Simulation summary

Compound	Space group	Case	Theory	Remark	b(⁶¹Ni) (A∥ = a_iso + 2b) [MHz]
4H-SiC	P63mc	Si-site Ni, 4H polytype, charge -2, spin 1, on the hexagonal site of Si, about C3v symmetry, nucleus: Ni with 4 C at 2.01 to 2.03 Å, part of the defect and with the most spin	r2SCAN on HSE06 geometries	transition-metal guests' couplings missed their lab check; the orbital term is left out, and may be large	16.0
baddeleyite-type HfO2	-	Hf-site Ni, charge -1, spin 1/2, about C1 symmetry, nucleus: Ni with 6 O at 1.86 to 2.22 Å, part of the defect and with the most spin	DD-PBE0 on HSE06 geometries	transition-metal guests' couplings missed their lab check; the ground state is unsure; the orbital term is left out, and may be large	-66.1